First-principles data

| crystal | symmetry | functional | photon energy hν at the 1 per micron onset of direct absorption [eV] | computed onset energy in excess of the band gap E_g [eV] | photon energy hν at the 10 per micron onset of direct absorption [eV] | direct absorption coefficient at 589 nm [per μm] | limiting efficiency of a 0.5-micrometre-thick solar cell based on the direct absorption spectrum [%] |
|---|---|---|---|---|---|---|---|
| Cs₃Ca₂CdF₉ | P3̄m1, no. 164 | r2SCAN shifted to the HSE06 gap | 8.24 | 0.41 | 8.64 | 0.00 | 0.0 |
| Cu₃B₂P₂O₉(HPO₄)(OH)₂ | Cc, no. 9 | r2SCAN shifted to the HSE06 gap | 3.77 | 0.06 | 4.58 | 0.00 | 0.3 |
| Tl₂AgCaCl₅ | Cmc2₁, no. 36 | r2SCAN+rVV10 shifted to the HSE06 gap | 4.32 | 0.34 | 4.80 | 0.00 | 0.0 |
| CsPb(HF₂)₃ | R3̄, no. 148 | r2SCAN shifted to the HSE06 gap | 6.84 | 0.13 | 6.84 | 0.00 | 0.0 |
| ZrP₂S₆ | R3, no. 146 | r2SCAN+rVV10 shifted to the HSE06 gap | 2.78 | 0.07 | 3.07 | 0.00 | 7.1 |
| Ba₄Nb₂WO₁₂ | R3m, no. 160 | r2SCAN shifted to the HSE06 gap | 4.41 | 0.24 | 4.73 | 0.00 | 0.0 |
| MgCoP2O7 | P-1 | r2SCAN+U shifted to the HSE06 gap | 4.98 | 0.03 | 7.20 | 0.00 | 0.0 |
| Ra₃P₆O₆N₈ | P3̄, no. 147 | r2SCAN shifted to the HSE06 gap | 6.47 | 0.59 | 7.12 | 0.00 | 0.0 |
| GdYAg2O4 | P-3m1 | r2SCAN shifted to the HSE06 gap | 4.49 | 0.64 | 4.57 | 0.00 | 0.0 |
| SrAs₂O₆ | P3̄1m, no. 162 | r2SCAN shifted to the HSE06 gap | 5.96 | 0.36 | 6.43 | 0.00 | 0.0 |
| Ge3O4 | P42/mbc | r2SCAN shifted to the HSE06 gap | 3.24 | 0.06 | 3.71 | 0.00 | 2.4 |
| Cs5AsS4Br2 | Amm2 | r2SCAN+rVV10 shifted to the HSE06 gap | 3.72 | 0.34 | 4.23 | 0.00 | 0.5 |